Cs2Cd2SPo2 (C2/m, #12) by r2SCAN+SOC => hole mass (harmonic mean over directions) 0.302 m_e
ZrPtGa (P6_3/mmc, #194), +1.5% uniaxial deformation along [11-20] by hybrid DFT (HSE06) (remark: doubtful) => energy relative to the unstrained cell 2.830 meV/atom